First-principles data

Crystal & Symmetry & Theory & Result \\
\hline
orthorhombic Sr₂CuAuAs₂ & Pmm2 & r2SCAN+rVV10 & net spin moment 0.0 μB/atom \\
Li4CuFe3O8 & R-3m & r2SCAN+U & site magnetic moment (max.) 4.00 μB; μ_0M_s 1.38 T; energetic preference for ferromagnetism over the lowest-lying alternative ordering 2.3 meV per magnetic atom \\
Ba3Fe2O6 & I4/mmm & hybrid DFT (HSE06) & HSE06 band gap 2.99 eV \\
cubic Li₂AgSb & F-43m & hybrid DFT (HSE06) & computed energy gap 0.8 eV \\
CdTa2O6 & P21/c & DFT (PBE) & volume per atom 13 Å³ per atom \\
monoclinic Hg₂CdS₃ & C2 & DFT (r2SCAN) & ion-clamped dielectric constant (r²SCAN) 6.65 \\
hexagonal Mn₂Ge & P6₃/mmc & DFT (r2SCAN) & volumetric mass density 7.00 g/cc; energy relative to the most stable decomposition products 29 meV atom⁻¹; cohesive energy of the solid 3.60 eV per atom; electronic density of states at the Fermi level N(EF) 0.41 per eV per atom \\
scheelite-type LLF & - & r2SCAN0 & net spin moment 0.0 μB/atom \\